Computed values

## BTO(001) surface [C2/m], 12.1 Å film
SevenNet-0 (machine-learned potential) results
surface energy per unit area: 0.63 J m-2

## Ga2Al2PSb3 [Pmm2]
HSE06 results
cell volume per atom: 26.7 Å^3/atom

## CaYPt2(110) surface [Fm-3m], 4.9 Å film
r2SCAN+SOC results
workfunction: 2.83 eV

## V2Pt3Zn [P4/mmm]
r²SCAN results
cell volume per atom: 14.1 Å^3/atom

## Hf6Fe5Ni [Immm], neutral Fe vacancy (site 2 of 3), 24-atom cell, from the pure elements
AM05 results
remark: doubtful: it includes the strain energy of another functional's geometry
formation energy E_f: 1.32 eV

## ScSiSe3, Ge substitutional on Si in a sheet, 1 in 8
PBEsol results
substitution energy: 0.49 eV

## hcp tin(10-11) surface [P6_3/mmc], 10.2 Å film
HSE06 results
remark: doubtful: it includes the strain energy of another functional's geometry
surface energy per unit area: 0.36 J m-2
experimental value: Sn (I41/amd): mean surface energy 0.685 J/m² (in Sn vapour, wire stretching)

## Cs2PtF4BrCl [I4mm]
r²SCAN results
remark: doubtful: the cell and its end members may not have kept one structure
ΔH_mix relative to Cs2PtF4Cl2 (I4/mmm) and Cs2PtF4Br2 (I4/mmm): 0.815 meV/atom

## Sr3SiCl2 [Immm]
PET-MAD-S 1.6 (machine-learned potential) results
Voigt–Reuss–Hill shear modulus: 16.90 GPa
Young's modulus E in the Hill approximation: 41.87 GPa
ν_VRH: 0.239
aggregate compressional wave velocity VP: 3.931 km s⁻¹
polycrystalline transverse sound velocity: 2.303 km s⁻¹
Debye temperature ΘD from the average sound velocity: 240.9 K

## HfRuPdGa [I-4m2], neutral interstitial H atom, 32-atom cell, from the pure elements
HSE06 results
remark: doubtful: it includes the strain energy of another functional's geometry
formation energy E_f: 0.33 eV

## Hf3Rh2In3 [P-62m], Ir substitutional on Rh, 1 in 6
r²SCAN results
D(E) averaged from about 0.4 eV below to about 0.4 eV above EF: 0.424 states/eV per atom

## LaY2Ga6 [P-31m], Sn substituting for Ga, 1 in 18
HSE06 results
D(E) averaged from about 0.4 eV below to about 0.4 eV above EF: 0.328 states/eV per atom

## CuGeO3 [C2/m]
HSE06+D3 results
remark: not the ground state
mean spacing of neighbouring layers: 6.869 Å

## HfZrSn2S8(100) surface [I-4m2], 4.2 Å film
r²SCAN results
E_vac − E_CBM: 4.32 eV

## TaNb2Rh3 [P4/mmm], Hf substitutional on Ta, 1 in 4
r²SCAN results
lattice constant a: 2.871 Å
cell parameter along the c axis: 11.45 Å
mean dopant–neighbour distance over the 12 closest atoms: 2.812 Å
per-atom volume change ΔV/V0: 0.749 %

## Sc3SnO [C2/m], Ti substituting for Sn, 1 in 6
r²SCAN results
D(E) averaged from about 0.4 eV below to about 0.4 eV above EF: 0.773 states/eV per atom